Computed values

[HSE06 ΔSCF on r²SCAN+rVV10 geometries] amorphous HfO₂ bearing 6.7 OH groups per square nanometer, Cl atom (in Cl4MoO; bonded to Mo, and to Hf of the surface) of reacted MoOCl4 (split into Cl3MoO (on O) and Cl (on Hf)), adsorption density 0.84 nm⁻² (remark: its lab check passed, but had no case like this; one small patch, and a learned potential made the glass; other products may be lower): Cl 2p3/2 BE (vs. E_vac of the adsorbate-free surface, one-point calibration to experiment) = 202.88 eV
[PBEsol ΔSCF on r²SCAN+rVV10 geometries] Cl-terminated Si(100)-(2×1) (one Cl per dimer atom), Cl atom (in Cl2MoO2; bonded to Mo; one of 2 alike) of reacted MoO2Cl2 (turned into Cl3MoO2 (with Cl from the slab, on Si)), adsorption density 0.85 nm⁻² (remark: its lab check passed, but had no case like this; other products may be lower; less sure, as electrons probably drifted into a level that the hole pulls down): Cl 2p3/2 BE (vs. E_vac of the adsorbate-free surface, one-point calibration to experiment) = 203.72 eV
[PBEsol ΔSCF on r²SCAN+rVV10 geometries] Mo(110) with half a monolayer of O adsorbed at three-fold hollows in a (2×1) pattern, Cl atom (bonded to 3 Mo of the surface) of reacted SiHCl3 (split into Cl2HSi (on O) and Cl (on Mo)), adsorption density 0.89 nm⁻² (remark: its lab check passed, but had no case like this; other products may be lower): binding energy E_b of the chlorine 2p3/2 level with respect to the Fermi energy after calibration to one experimental line = 199.18 eV
[PBEsol ΔSCF on r²SCAN+rVV10 geometries] bare Pnma-NiSi(010) (shortest cell edge along b), Cl atom (bonded to W, and to Ni of the surface) of intact adsorbed WOCl4, adsorption density 0.89 nm⁻² (remark: its lab check passed, but had no case like this; the thin slab distorts; the surface is metastable, as it has a lower form; at best metastable, as a reacted form is lower): binding energy E_b of the chlorine 2p3/2 level with respect to the Fermi energy after calibration to one experimental line = 198.69 eV
[RPBE ΔSCF on r²SCAN+rVV10 geometries] bare Co(0001), Cl atom (bonded to 3 Co of the surface) of reacted MoO2Cl2 (split into ClMoO2 (on Co) and Cl (on Co)), coverage 1.19 per nm² (remark: its lab check passed, but had no case like this; other products may be lower): binding energy E_b of the chlorine 2p3/2 level with respect to the Fermi energy after calibration to one experimental line = 198.63 eV
[HSE06 ΔSCF on r²SCAN+rVV10 geometries] bare amorphous Al2O3, Cl atom (in Cl3Hf; bonded to Hf, and to Al of the surface) of reacted HfCl4 (split into Cl3Hf (on Al and O) and Cl (on Al)), coverage 0.90 per nm² (remark: its lab check passed, but had no case like this; one small patch, and a learned potential made the glass; other products may be lower): Cl 2p3/2 BE (vs. E_vac of the adsorbate-free surface, one-point calibration to experiment) = 206.19 eV
[RPBE ΔSCF on r²SCAN+rVV10 geometries] clean Ru(0001) surface, Cl atom (bonded to 3 Ru of the surface) of reacted BCl3 (split into BCl2 (on Ru) and Cl (on Ru)), adsorption density 0.99 nm⁻² (remark: its lab check passed, but had no case like this; other products may be lower): binding energy E_b of the chlorine 2p3/2 level with respect to the Fermi energy after calibration to one experimental line = 198.88 eV
[HSE06 ΔSCF on r²SCAN+rVV10 geometries] non-crystalline SiO₂ carrying 4.1 Si-CH₃ terminations per nm² of surface, Cl atom (bonded to C of the surface) of reacted Cl2 (split into CH3Cl (with CH3 from the slab, with no bond to the surface) and Cl (on Si)), adsorption density 0.69 nm⁻² (remark: its lab check passed, but had no case like this; one small patch, and a learned potential made the glass; other products may be lower): Cl 2p3/2 BE (vs. E_vac of the adsorbate-free surface, one-point calibration to experiment) = 205.02 eV
[PBEsol ΔSCF on r²SCAN+rVV10 geometries] clean Cu(111) surface, Cl atom (bonded to 3 Cu of the surface; one of 3 alike) of reacted SnCl4 (split into Cl2Sn (on Cu) and 2 × Cl (on Cu)), adsorption density 1.14 nm⁻² (remark: its lab check passed, but had no case like this; other products may be lower): binding energy E_b of the chlorine 2p3/2 level with respect to the Fermi energy after calibration to one experimental line = 198.38 eV
[r²SCAN ΔSCF on r²SCAN+rVV10 geometries] clean Rh(111) surface, Cl atom (bonded to 3 Rh of the surface) of the adsorbed product of the step TiCl4 → TiCl3* + Cl*, adsorption density 1.01 nm⁻² (remark: its lab check passed, but had no case like this; the product may have lower forms): binding energy E_b of the chlorine 2p3/2 level with respect to the Fermi energy after calibration to one experimental line = 198.53 eV
[r²SCAN ΔSCF on r²SCAN+rVV10 geometries] amorphous InGaZnO₄ bearing 6.9 OH groups per square nanometer, Cl atom (in Cl3Hf; bonded to Hf; one of 2 alike) of the adsorbed product of the step O-H* + HfCl4 → O-HfCl3* + HCl, adsorption density 0.86 nm⁻² (remark: its lab check passed, but had no case like this; one small patch, and a learned potential made the glass; the surface is metastable, as it has a lower form; the product may have lower forms): Cl 2p3/2 BE (vs. E_vac of the adsorbate-free surface, one-point calibration to experiment) = 203.99 eV
[r²SCAN ΔSCF on r²SCAN+rVV10 geometries] bare (101) surface of anatase TiO₂, Cl atom (bonded to Ti of the surface) of reacted SiMe3Cl (split into C3H9Si (on O) and Cl (on Ti)), adsorption density 0.86 nm⁻² (remark: its lab check passed, but had no case like this; other products may be lower): Cl 2p3/2 BE (vs. E_vac of the adsorbate-free surface, one-point calibration to experiment) = 203.17 eV
[RPBE ΔSCF on r²SCAN+rVV10 geometries] bare Ir(111), Cl atom (bonded to 3 Ir of the surface) of reacted SiHCl3 (split into Cl2Si (on Ir), H (on Ir) and Cl (on Ir)), coverage 0.98 per nm² (remark: its lab check passed, but had no case like this; other products may be lower): binding energy E_b of the chlorine 2p3/2 level with respect to the Fermi energy after calibration to one experimental line = 198.86 eV
[RPBE ΔSCF on r²SCAN+rVV10 geometries] clean W(110) surface, Cl atom (in Cl2Si; bonded to Si, and to W of the surface) of reacted Si2Cl6 (split into ClSi (on W), Cl2Si (on W) and 3 × Cl (on W)), adsorption density 0.88 nm⁻² (remark: its lab check passed, but had no case like this; other products may be lower): binding energy E_b of the chlorine 2p3/2 level with respect to the Fermi energy after calibration to one experimental line = 198.62 eV
[r²SCAN ΔSCF on r²SCAN+rVV10 geometries] TiN(111), with a full layer of NH in the places of the next N, Cl atom (in Cl3Ti; bonded to Ti; accepting an H bond from N; Cl-Ti 2.31 Å; one of 2 alike) of the adsorbed product of the step N-H* + TiCl4 → N-TiCl3* + HCl, coverage 1.08 per nm² (remark: its lab check passed, but had no case like this; an idealized termination; the product may have lower forms): binding energy E_b of the chlorine 2p3/2 level with respect to the Fermi energy after calibration to one experimental line = 197.92 eV
[r²SCAN ΔSCF on r²SCAN+rVV10 geometries] bare RuAl(110) surface, Cl atom (bonded to Al and 2 Ru of the surface) of adsorbed atomic Cl, adsorption density 1.00 nm⁻² (remark: its lab check passed, but had no case like this): binding energy E_b of the chlorine 2p3/2 level with respect to the Fermi energy after calibration to one experimental line = 198.86 eV